r2SCAN+rVV10 predicts that a KLaS2(10-14)/WSe2(0001) junction, lattice match 2 has a work of separation per unit area of 0.339 J m⁻², a minimum distance across the interface d_min of 3.44 Å and an interface dipole of -0.0896 eV.

HSE06+SOC gives a CdS/GaSb heterostructure (substrate: CdS0.8125Te0.1875(110)) a VBO (CdS − GaSb) of -2.08 eV, a computed bandgap of CdS of 1.94 eV and a computed bandgap of GaSb of 0.598 eV.

r2SCAN+rVV10 with HSE06 band edges gives the NaTmS2(10-14)/CuGaS2(110) heterojunction (remark: 4f levels left out) a VBO (NaTmS2 − CuGaS2) of -1.36 eV and a CBO (NaTmS2 − CuGaS2) of -0.380 eV.

r2SCAN+rVV10 predicts that a HfGeO4(001)/ScAlCO(01-12) junction has a work of separation per unit area of 1.42 J m⁻², a minimum distance across the interface d_min of 1.79 Å and an interface dipole of 0.806 eV.

r2SCAN+rVV10 gives R-3m MoB2(01-12) on Fm-3m HfC(100) a work of separation per unit area of 2.57 J m⁻², a minimum distance across the interface d_min of 1.64 Å and a work function difference (MoB2 minus HfC) of 0.274 eV.

r2SCAN+rVV10 with HSE06 band edges predicts that the Ti4O5(001)/BaZrO3(100) interface (remark: this method failed a lab check: a barrier's change between two metals on one substrate) has an n-type SBH of 0.707 eV and a p-type SBH of 3.97 eV.

HSE06+SOC gives an In0.625Al0.1875Ga0.1875As0.9375P0.0625/GaSb heterostructure (substrate: GaSb(001)) a CBO (GaSb − In0.625Al0.1875Ga0.1875As0.9375P0.0625) of 0.617 eV, a VBO (In0.625Al0.1875Ga0.1875As0.9375P0.0625 − GaSb) of -0.560 eV, a computed bandgap of In0.625Al0.1875Ga0.1875As0.9375P0.0625 of 0.533 eV and a computed bandgap of GaSb of 0.589 eV.

r2SCAN+rVV10 gives a HfN(100)/Cu(100) junction a work of separation per unit area of 2.44 J m⁻², a minimum distance across the interface d_min of 2.32 Å and a work function difference (HfN minus Cu) of -2.48 eV.

r2SCAN+rVV10 predicts that a TiSi2(111) (Fddd)/Gd2BiO2(103) junction has a work of separation per unit area of 1.09 J m⁻², a minimum distance across the interface d_min of 1.71 Å and a work function difference (TiSi2 minus Gd2BiO2) of 0.814 eV.

r2SCAN+rVV10 with HSE06 band edges gives the K2Pt(111)/WSe2(0001) heterojunction a VBO (K2Pt − WSe2) of 1.01 eV and a CBO (K2Pt − WSe2) of 1.42 eV.

r2SCAN+rVV10 with HSE06 band edges gives the cubic PbTiO3(110)/CuGaSe2(110) heterojunction a VBO (PbTiO3 − CuGaSe2) of -1.89 eV and a CBO (PbTiO3 − CuGaSe2) of -0.546 eV.

r2SCAN+rVV10 predicts that an Ag(111)/WS2(0001) junction (remark: this method failed a lab check: work of separation) has a work of separation per unit area of 0.630 J m⁻².